First-principles data

| Compound | Case | Method | Remark | Core-level Hf 4f7/2 binding energy (from the vacuum level of the adsorbate-free surface, calibrated to one measured line) [eV] |
|---|---|---|---|---|
| HfO2 (amorphous, 6.7 surface F per nm²) | surface Hf atom (bonded to 6 O, and to Cl of the adsorbate; 3.9 Å below the adsorbate-free surface's top heavy atom) beside intact adsorbed ZrCl4, surface concentration Γ = 0.84 nm⁻² | HSE06 ΔSCF on r2SCAN+rVV10 geometries | its lab check passed, but had no case like this; one small patch, and a learned potential made the glass; the surface is metastable, as it has a lower form; its calibration, in a metal, may not carry over; a bond of the surface opens; less sure for a transition metal in a compound | 22.47 |